Relaxed structures from a DFT study of the ligand transfer F* + HfCl4 → Cl* + HfFCl3, which hands Cl to a top La atom (originally bonded to 9 F) on LaF3(0001)

They can include metastable forms and reference structures, such as a clean host or a free molecule. Learned potentials proposed many of the starting structures, and made any amorphous part.

A slab (Cl4F81HfLa27), relaxed in r2SCAN+rVV10 with the first 24 atoms held:
113
Lattice="12.3864 0 0 6.1932 10.727 0 0 0 27.5" pbc="T T F"
F 9.851 0.834 6.003
F 6.738 0.966 6.004
F 1.99 1.778 6.003
F 3.66 4.408 6.004
F 12.938 4.535 6
F 8.18 5.353 6.004
F 9.845 7.982 6
F 6.738 8.114 6.003
F 14.376 8.937 6
F 10.323 3.577 6.57
F 16.513 7.152 6.57
F 10.322 10.725 6.57
F 0 0 7.025
F 6.193 3.575 7.03
F 12.386 7.151 7.018
La 8.314 2.275 7.205
La 4.007 2.389 7.205
La 12.455 2.486 7.204
La 14.505 5.848 7.205
La 10.198 5.968 7.205
La 6.259 6.062 7.205
La 8.312 9.424 7.204
La 16.392 9.543 7.204
La 12.455 9.638 7.205
F 8.26 0.001 8.008
F 2.064 3.577 8.007
F 8.255 7.148 8.008
F 2.275 0.897 8.428
F 5.832 1.154 8.429
F 10.471 1.528 8.417
F 8.476 4.471 8.418
F 12.024 4.731 8.414
F 4.275 5.102 8.409
F 14.661 8.05 8.405
F 5.831 8.305 8.407
F 10.472 8.669 8.425
F 8.108 2.132 9.607
F 12.681 2.384 9.606
F 3.981 2.644 9.601
F 14.299 5.714 9.603
F 6.481 5.95 9.603
F 10.178 6.213 9.608
F 8.108 9.276 9.6
F 12.684 9.533 9.601
F 16.376 9.789 9.602
F 4.128 0 10.38
F 10.322 3.576 10.409
F 4.129 7.152 10.357
La 10.286 1.213 10.841
La 12.384 4.726 10.84
La 4.092 4.799 10.828
La 8.294 4.786 10.841
La 6.185 8.296 10.827
La 14.496 8.36 10.826
La 6.188 1.144 10.861
La 2.108 1.212 10.861
F 6.189 3.574 10.901
F 12.386 7.155 10.897
La 10.283 8.371 10.86
F 6.197 10.725 10.896
F 2.067 3.576 11.313
F 8.256 7.153 11.312
F 14.449 10.724 11.311
F 4.212 2.12 12.047
F 12.116 9.594 12.043
F 8.443 9.738 12.045
F 12.15 2.42 12.056
F 8.408 2.569 12.056
F 10.407 5.737 12.056
F 5.921 6.018 12.053
F 14.637 6.168 12.055
F 16.602 9.273 12.051
F 4.03 4.49 13.241
F 6.481 8.398 13.241
F 14.261 8.567 13.239
F 10.23 0.912 13.255
F 12.677 4.83 13.254
F 8.058 4.985 13.255
F 6.453 1.246 13.359
F 1.888 1.389 13.359
F 10.237 8.091 13.358
F 10.323 3.576 13.601
F 16.514 7.152 13.644
F 4.128 0 13.689
La 4.111 2.349 14.463
La 8.394 2.43 14.459
La 12.28 2.479 14.459
La 10.292 5.82 14.459
La 6.103 6.043 14.471
La 14.566 5.995 14.472
La 16.488 9.417 14.469
La 8.296 9.536 14.461
La 12.366 9.568 14.458
F 12.389 0.021 14.766
F 6.211 3.565 14.767
F 12.365 7.143 14.764
F 8.257 0.021 14.958
F 14.432 3.566 14.957
F 8.275 7.141 14.957
F 4.161 5.367 15.631
F 14.95 8.018 15.63
F 5.656 8.073 15.63
F 10.357 1.811 15.658
F 8.776 4.429 15.659
F 11.833 4.489 15.657
F 2.801 0.755 15.791
F 5.45 0.772 15.788
F 10.333 9.196 15.786
Hf 10.324 10.723 17.397
Cl 8.177 9.474 17.547
Cl 12.472 9.478 17.548
Cl 4.124 2.479 17.55
Cl 10.32 10.72 19.726

A slab (Cl4F81HfLa27), relaxed in r2SCAN+rVV10 with the first 24 atoms held:
113
Lattice="12.3864 0 0 6.1932 10.727 0 0 0 27.5" pbc="T T F"
F 9.851 0.834 6.003
F 6.738 0.966 6.004
F 1.99 1.778 6.003
F 3.66 4.408 6.004
F 12.938 4.535 6
F 8.18 5.353 6.004
F 9.845 7.982 6
F 6.738 8.114 6.003
F 14.376 8.937 6
F 10.323 3.577 6.57
F 16.513 7.152 6.57
F 10.322 10.725 6.57
F 0 0 7.025
F 6.193 3.575 7.03
F 12.386 7.151 7.018
La 8.314 2.275 7.205
La 4.007 2.389 7.205
La 12.455 2.486 7.204
La 14.505 5.848 7.205
La 10.198 5.968 7.205
La 6.259 6.062 7.205
La 8.312 9.424 7.204
La 16.392 9.543 7.204
La 12.455 9.638 7.205
F 8.259 0.001 8.024
F 14.449 3.576 8.022
F 8.258 7.151 8.022
F 2.284 0.908 8.409
F 5.835 1.141 8.412
F 10.458 1.52 8.405
F 8.48 4.485 8.408
F 12.03 4.718 8.403
F 4.263 5.101 8.429
F 14.671 8.062 8.404
F 5.836 8.296 8.405
F 10.456 8.679 8.409
F 8.088 2.163 9.604
F 12.657 2.339 9.605
F 4.018 2.644 9.606
F 14.263 5.755 9.607
F 6.478 5.931 9.606
F 10.231 6.222 9.601
F 8.082 9.321 9.604
F 12.659 9.486 9.604
F 16.418 9.788 9.615
F 10.32 3.576 10.333
F 4.13 7.134 10.342
F 4.129 0.01 10.36
La 2.107 1.208 10.838
La 6.181 1.155 10.84
La 10.291 1.232 10.832
La 12.364 4.73 10.825
La 8.303 4.782 10.828
La 6.179 8.293 10.83
La 14.496 8.341 10.83
La 10.295 8.384 10.839
La 4.099 4.79 10.878
F 6.199 3.582 10.965
F 12.385 7.152 11.004
F 18.572 10.723 11.001
F 14.439 3.585 11.276
F 8.262 7.154 11.264
F 14.457 10.719 11.272
F 10.374 5.662 12.045
F 4.194 2.143 12.057
F 12.102 2.493 12.058
F 8.474 2.596 12.058
F 5.902 6.049 12.069
F 14.694 6.158 12.067
F 16.572 9.174 12.075
F 12.106 9.638 12.055
F 8.479 9.736 12.055
F 10.241 0.881 13.233
F 6.489 1.29 13.247
F 1.848 1.42 13.244
F 12.649 4.906 13.252
F 8.054 5.022 13.253
F 10.257 8.05 13.259
F 6.511 8.383 13.259
F 14.21 8.504 13.262
F 4.051 4.502 13.359
F 4.127 0.019 13.655
F 10.32 3.556 13.66
F 4.135 7.096 13.795
La 4.105 2.264 14.486
La 8.365 2.412 14.47
La 12.3 2.45 14.467
La 10.308 5.823 14.453
La 14.47 6.04 14.478
La 6.196 6.07 14.487
La 16.494 9.421 14.464
La 8.373 9.584 14.461
La 12.29 9.621 14.461
F -0.001 0 14.763
F 6.189 3.607 14.801
F 12.355 7.169 14.839
F 14.445 3.605 14.948
F 14.452 10.725 14.944
F 8.296 7.167 14.983
F 2.52 0.87 15.65
F 5.704 0.91 15.648
F 8.776 4.433 15.647
F 10.351 1.758 15.655
F 11.842 4.473 15.653
F 5.675 8.12 15.672
F 14.962 8.069 15.675
F 10.347 9 15.674
F 4.14 5.342 15.865
Cl 6.4 5.734 17.617
Cl 14.254 5.736 17.628
Cl 4.133 2.711 17.703
Hf 4.132 5.024 17.926
Cl 4.141 5.38 20.219

A slab (Cl4F81HfLa27), relaxed in r2SCAN+rVV10 with the first 24 atoms held:
113
Lattice="12.3864 0 0 6.1932 10.727 0 0 0 27.5" pbc="T T F"
F 9.851 0.834 6.003
F 6.738 0.966 6.004
F 1.99 1.778 6.003
F 3.66 4.408 6.004
F 12.938 4.535 6
F 8.18 5.353 6.004
F 9.845 7.982 6
F 6.738 8.114 6.003
F 14.376 8.937 6
F 10.323 3.577 6.57
F 16.513 7.152 6.57
F 10.322 10.725 6.57
F 0 0 7.025
F 6.193 3.575 7.03
F 12.386 7.151 7.018
La 8.314 2.275 7.205
La 4.007 2.389 7.205
La 12.455 2.486 7.204
La 14.505 5.848 7.205
La 10.198 5.968 7.205
La 6.259 6.062 7.205
La 8.312 9.424 7.204
La 16.392 9.543 7.204
La 12.455 9.638 7.205
F 8.256 0.007 7.999
F 2.068 3.57 7.988
F 8.253 7.151 7.998
F 2.279 0.886 8.433
F 5.824 1.174 8.405
F 10.483 1.526 8.423
F 8.447 4.468 8.4
F 12.036 4.756 8.396
F 4.304 5.08 8.434
F 14.624 8.041 8.413
F 5.836 8.325 8.437
F 10.488 8.655 8.409
F 8.144 2.14 9.606
F 12.696 2.452 9.603
F 3.955 2.6 9.625
F 14.395 5.64 9.606
F 6.473 6.007 9.62
F 10.109 6.152 9.601
F 8.17 9.268 9.609
F 12.65 9.633 9.618
F 16.312 9.759 9.595
F 10.341 3.587 10.446
F 12.403 7.137 10.471
F 16.497 7.158 10.463
F 12.367 0.007 10.624
F 10.309 10.701 10.559
F 6.195 3.602 10.716
La 6.186 1.181 10.819
La 10.277 1.209 10.834
La 12.423 4.738 10.804
La 8.295 4.791 10.81
La 6.204 8.31 10.841
La 10.305 8.308 10.823
La 14.451 8.381 10.833
La 2.075 1.21 10.866
La 4.087 4.781 10.875
F 8.267 0.01 11.245
F 8.237 7.163 11.222
F 2.079 3.56 11.316
F 4.302 2.206 12.091
F 12.128 2.291 12.06
F 8.407 2.658 12.076
F 10.624 5.858 12.073
F 5.857 5.998 12.113
F 14.463 6.24 12.07
F 12.161 9.273 12.101
F 16.734 9.34 12.053
F 8.163 9.763 12.098
F 6.694 0.943 13.127
F 8.202 5.406 13.139
F 12.788 4.579 13.187
F 9.871 8.053 13.206
F 10.192 0.945 13.32
F 1.931 1.429 13.334
F 14.438 8.758 13.254
F 3.781 4.52 13.386
F 6.351 8.326 13.596
F 10.244 3.697 13.691
F 10.431 10.704 13.663
F 6.266 3.558 13.843
F 16.423 7.019 13.897
F 12.383 7.176 14.327
La 16.531 9.425 14.442
La 4.105 2.303 14.511
La 8.293 2.359 14.482
La 12.225 2.507 14.46
La 14.38 5.843 14.493
La 6.227 5.914 14.501
La 10.185 5.98 14.48
La 8.439 9.615 14.481
La 12.452 9.65 14.485
F 0.017 0.022 14.78
F 8.369 0.015 15.049
F 14.372 3.497 15.116
F 8.155 7.26 15.225
F 5.98 1.171 15.508
F 8.336 4.56 15.49
F 11.924 4.758 15.549
F 10.504 8.777 15.565
F 10.326 2.066 15.718
F 14.743 8.169 15.695
F 2.769 0.754 15.755
F 4.912 7.498 16.166
Cl 4.952 4.286 16.421
F 14.947 5.996 16.858
Cl 16.564 9.998 17.394
Hf 15.727 7.692 17.593
Cl 13.704 8.353 18.6
Cl 4.581 6.848 19.361

A slab (Cl4F81HfLa27), relaxed in r2SCAN+rVV10 with the first 24 atoms held:
113
Lattice="12.3864 0 0 6.1932 10.727 0 0 0 27.5" pbc="T T F"
F 9.851 0.834 6.003
F 6.738 0.966 6.004
F 1.99 1.778 6.003
F 3.66 4.408 6.004
F 12.938 4.535 6
F 8.18 5.353 6.004
F 9.845 7.982 6
F 6.738 8.114 6.003
F 14.376 8.937 6
F 10.323 3.577 6.57
F 16.513 7.152 6.57
F 10.322 10.725 6.57
F 0 0 7.025
F 6.193 3.575 7.03
F 12.386 7.151 7.018
La 8.314 2.275 7.205
La 4.007 2.389 7.205
La 12.455 2.486 7.204
La 14.505 5.848 7.205
La 10.198 5.968 7.205
La 6.259 6.062 7.205
La 8.312 9.424 7.204
La 16.392 9.543 7.204
La 12.455 9.638 7.205
F 8.265 0 8
F 14.443 3.568 8.003
F 8.254 7.159 8.008
F 2.275 0.892 8.406
F 5.848 1.182 8.438
F 10.474 1.534 8.415
F 8.445 4.47 8.399
F 12.024 4.728 8.421
F 4.291 5.072 8.396
F 14.653 8.051 8.433
F 5.84 8.311 8.396
F 10.473 8.673 8.419
F 8.168 2.116 9.621
F 12.646 2.352 9.626
F 3.937 2.599 9.608
F 14.355 5.668 9.596
F 6.466 6.002 9.604
F 10.116 6.181 9.598
F 8.115 9.326 9.626
F 12.687 9.597 9.605
F 16.412 9.793 9.592
F 10.311 3.594 10.438
F 16.488 7.126 10.398
F 10.375 10.726 10.451
F 12.388 7.142 10.602
F 6.192 3.57 10.653
La 2.126 1.196 10.831
La 10.294 1.227 10.844
La 12.4 4.727 10.839
La 4.089 4.761 10.801
La 8.274 4.794 10.814
La 6.172 8.285 10.803
La 10.305 8.349 10.842
La 6.244 1.155 10.883
La 14.46 8.372 10.855
F 6.199 10.718 10.954
F 14.431 3.553 11.219
F 8.251 7.185 11.254
F 14.488 10.714 11.264
F 16.605 9.211 12.011
F 4.361 2.166 12.097
F 12.028 2.416 12.113
F 8.305 2.635 12.099
F 10.562 5.813 12.061
F 5.891 5.903 12.079
F 14.464 6.258 12.067
F 12.201 9.401 12.073
F 8.51 9.824 12.11
F 3.602 4.46 13.145
F 8.209 5.297 13.137
F 1.924 1.636 13.233
F 6.51 8.39 13.214
F 10.024 0.837 13.308
F 6.783 0.858 13.345
F 12.744 4.709 13.295
F 10.198 8.122 13.287
F 14.38 8.577 13.46
F 10.22 3.605 13.695
F 4.215 0.122 13.812
F 4.177 7.03 13.75
F 6.172 3.53 14.03
La 10.239 5.881 14.45
La 16.687 9.351 14.4
La 8.315 2.317 14.548
La 3.953 2.467 14.493
La 12.259 2.532 14.508
La 6.275 5.951 14.492
La 14.569 5.966 14.453
La 12.284 9.544 14.532
La 8.397 9.612 14.486
F 0.036 0.065 14.567
F 12.405 7.097 14.6
F 8.317 7.208 15.045
F 14.323 3.666 15.199
F 8.302 4.516 15.52
F 4.302 4.958 15.511
F 14.546 10.385 15.508
F 2.453 0.94 15.648
F 5.832 7.975 15.616
F 10.335 1.89 15.69
F 11.692 4.557 15.702
F 10.299 8.961 15.681
F 15.223 7.912 15.968
Cl 5.943 1.381 16.235
F 16.756 9.919 16.765
Cl 12.686 8.69 17.398
Hf 14.997 9.419 17.521
Cl 8.487 0.714 18.634
Cl 15.746 7.983 19.181
